DFT results

DFT-PBEsol predicts that NbNiAs (space group Pnma, no. 62) (r2SCAN structure, axes b < a < c) has an average Fermi velocity of 3.97 ×10⁵ m/s.
DFT (r2SCAN) predicts that Ca₅Cu₂Cd (space group I4/mcm, no. 140) (r2SCAN structure) has an average Fermi velocity of 4.49 ×10⁵ m/s.
DFT-PBEsol predicts that BaNi₁₂B₆ (space group R3̄m, no. 166) (r2SCAN structure) has an average Fermi velocity of 2.74 ×10⁵ m/s.
DFT (r2SCAN) predicts that CrB4 (space group Immm) (r2SCAN structure, axes a < b < c) (remark: the lattice has imaginary phonons at 295 K in one or more functionals) has an average Fermi velocity of 4.83 ×10⁵ m/s.
DFT (r2SCAN) predicts that LaRh₃B₂ (space group P6/mmm, no. 191) (r2SCAN structure) has an average Fermi velocity of 5.79 ×10⁵ m/s.
DFT (r2SCAN) gives Ca₂Pd₃Ge (space group R3̄m, no. 166) (r2SCAN structure) an average Fermi velocity of 7.27 ×10⁵ m/s.
hybrid DFT (HSE06) predicts that T2-V₅SiB₂ (r2SCAN structure) has an average Fermi velocity of 4.21 ×10⁵ m/s.
DFT (r2SCAN) predicts that Ba₂N (space group R3̄m, no. 166) (r2SCAN structure) (remark: without dispersion, so weakly bound layers or chains may lie too far apart) has an average Fermi velocity of 3.64 ×10⁵ m/s.
r2SCAN with spin–orbit coupling gives Zr3Hg (space group Pm-3n) (r2SCAN structure) an average Fermi velocity of 3.92 ×10⁵ m/s.
LAK predicts that LuCuSi (space group P6₃/mmc, no. 194) (r2SCAN structure) has an average Fermi velocity of 5.30 ×10⁵ m/s.
DFT (r2SCAN) gives YWC₂ (space group Pnma, no. 62) (r2SCAN structure, axes b < a < c) an average Fermi velocity of 4.62 ×10⁵ m/s.
LAK gives PtPb₄ (space group P4/nbm, no. 125) (r2SCAN structure) an average Fermi velocity of 7.24 ×10⁵ m/s.
DFT-PBEsol predicts that YNi4P2 (space group P42/mnm) (r2SCAN structure) has an average Fermi velocity of 2.38 ×10⁵ m/s.
hybrid DFT (HSE06) gives Zr5Sn3 (space group P63/mcm) (r2SCAN structure) an average Fermi velocity of 4.28 ×10⁵ m/s.
DFT-PBEsol gives Cu₂HfIn (space group Fm3̄m, no. 225) (r2SCAN structure) an average Fermi velocity of 7.49 ×10⁵ m/s.
DFT-PBEsol predicts that Ni₃Bi₂S₂ (space group C2/m, no. 12) (r2SCAN structure, axes c < b < a) has an average Fermi velocity of 5.69 ×10⁵ m/s.